Formula, Symmetry, System, Method, Remark, Calculated band-gap energy [eV], experiment
SrGeN2, P2_1/c, -, HSE12s+SOC, -, 4.11, -
VRu3Ge2, P4/mmm, "(101) facet, film 8.5 angstroms in thickness", DFT-HSE06, -, 0.00, -
TiTaWAl, P4mm, -, DFT-HSE06, -, 0.00, -
Al5P3Sb2, Imm2, "(100) facet, film 4.1 angstroms in thickness", DFT-HSE06, -, 2.63, -
Ga2Al3Sb5, I-4m2, "(100) surface, 4.3 Å film", HISS, -, 2.08, -
Bi3PS3, P2_1/m, "(010) facet, film 4.1 angstroms in thickness", DFT-HSE06, -, 1.60, -
La3Bi2Se, P-3m1, -, HSE03, -, 0.00, -
MnFe4, R-3m, -, DFT-HSE06, -, 0.00, -
Sc4SiPS2, I-4m2, -, DFT (LDA), -, 0.00, -
Y6Ru5Ag, Immm, -, DFT-HSE06, -, 0.00, -
CeAu4ZnGa, I-4m2, -, PBEsol+SOC, -, 0.00, -
TaRuRhGe, I-4m2, "(100) facet, film 6.0 angstroms in thickness", DFT-PBEsol, -, 0.00, -
GeSSe, P21/c, -, PBEsol+D3(BJ), -, 1.39, -
RbO2, C2/c, "(010) facet, film 4.5 angstroms in thickness", DFT-HSE06, doubtful, 0.78, -
Sb3Te2Se2, C2/m, "(110) surface, 12.2 Å film", HISS, -, 0.00, -
CdHg2Te3, I-4m2, "(100) facet, film 4.6 angstroms in thickness", HISS, -, 2.31, -
SrO2, Immm, -, GW (G0W0@r2SCAN), -, 5.11, -
Mg2Rh2Si, P4/mbm, "(100) facet, film 6.1 angstroms in thickness", DFT-HSE06, -, 0.00, -
NbMo5, C2/m, "(010) facet, film 8.9 angstroms in thickness", DFT-HSE06, -, 0.00, -
Sb2Te5, C2/m, -, r2SCAN+D3(BJ), -, 0.35, -
NbMo2C3, P-62c, -, DFT-HSE06, -, 0.00, -
CoPd, P-3m1, "(10-10) facet, film 4.6 angstroms in thickness", PBEsol+DMFT, -, 0.00, "bulk Pd0.5Co0.5 (alloy): band gap = 0 eV (metallic, no gap)"
Zr2ZnIn, -, "(100)-cut slab, film thickness ca. 11 Å, Miller indices {110} in the underlying tetragonal lattice, Ga substitution at the outermost In positions", DFT-r2SCAN, -, 0.00, -
HfTa3WC5, I4mm, "(110) facet, film 4.5 angstroms in thickness", HSE12s, -, 0.00, -
W6Mo, Fmmm, "(001) facet, film 15.6 angstroms in thickness", DFT-PBEsol, -, 0.00, -
Cs2Cd2OSe2, C2/m, "(010) surface, 4.3 Å film", DFT-HSE06, -, 2.34, -
L12 Pd3Sn, -, "(311) facet, film 7.2 angstroms in thickness", DFT-r2SCAN, -, 0.00, -
Cr5Al, P4/mmm, -, DFT-r2SCAN, doubtful, 0.00, -
Ca2Pd2Bi, C2/c, "(100) facet, film 19.4 angstroms in thickness", DFT-r2SCAN, -, 0.00, -
Rb3HCl2, P-3m1, -, DFT-PBEsol, -, 3.20, -
TiNiAl5, P4/mmm, -, HSEsol, -, 0.00, -
IrCo2NiGa4, R-3m, "(10-10) facet, film 5.9 angstroms in thickness", DFT-PBEsol, -, 0.00, -